DFT results

According to DFT-PBEsol, AlYSc₂O₆ in P-6m2, no. 187 (remark: doubtful) has a hole mass (harmonic mean over directions) of 2.732 m_e. According to DFT (LDA), Ge₂SSe in Pmn2₁, no. 31 (+3% biaxial strain in the (010) plane) (remark: doubtful) has a hole mass (harmonic mean over directions) of 0.724 m_e. At the DFT (LDA) level, MoWS₂Se₂ in P-6m2, no. 187 shows a hole mass (harmonic mean over directions) of 0.761 m_e. At the PBE+D3(BJ) level, Ga₃InS₄ in P3m1, no. 156 shows a hole mass (harmonic mean over directions) of 0.353 m_e, a shear modulus (Hill average) of 20.23 GPa, a Young's modulus (Hill average) of 50.53 GPa, an elastic constant C11 of 99.46 GPa and an elastic constant C12 of 29.25 GPa.